| Compound | Symmetry | Functional | Remark | Volume scaling exponent of the magnetic moment | K [GPa] |
|---|---|---|---|---|---|
| Ti<sub>3</sub>MoRh | No. 63 | r2SCAN meta-GGA | - | 18.4 | 140 |
| Ti<sub>3</sub>IrO | No. 140 | r2SCAN meta-GGA | - | 17.4 | 208 |
| Hf2VIn | P4/mmm | r2SCAN meta-GGA | - | 1.19 | 116 |
| Y<sub>2</sub>FeCu | No. 38 | r2SCAN meta-GGA | - | 0.75 | 66.0 |
| MgMnGa<sub>4</sub>Se<sub>8</sub> | No. 81 | r2SCAN+rVV10 | - | 0.04 | 40.9 |
| Nd<sub>2</sub>NiO<sub>4</sub> | No. 64 | r2SCAN+U | 4f moments left out | 0.09 | 153 |
| pentlandite-type Co<sub>8</sub>PdS<sub>8</sub> | - | r2SCAN meta-GGA | - | 15.3 | 88.2 |
| Ti<sub>2</sub>CoIr<sub>2</sub>CuGa<sub>2</sub> | No. 115 | r2SCAN meta-GGA | - | 1.01 | 202 |
| Ti<sub>3</sub>Ir<sub>2</sub>CuGa<sub>2</sub>Al | No. 38 | r2SCAN meta-GGA | - | 1.75 | 178 |
| YbNi | No. 62 | r2SCAN meta-GGA | - | -0.91 | 62.1 |
| Sc<sub>3</sub>Al | No. 194 | r2SCAN meta-GGA | - | 1.08 | 68.7 |
| FeNb<sub>2</sub>S<sub>6</sub> | No. 12 | r2SCAN+rVV10 | - | 0.20 | 33.6 |